Ag₃MgBa₄ (Pmm2) | r²SCAN | mean Bader charge (Ba): 1.04 e | mean Bader charge (Mg): -0.14 e | mean Bader charge (Ag): -1.34 e
Pt₆IrNi (I4/mmm) | r²SCAN | mean Bader charge (Ni): 0.56 e | mean Bader charge (Ir): 0.05 e | mean Bader charge (Pt): -0.10 e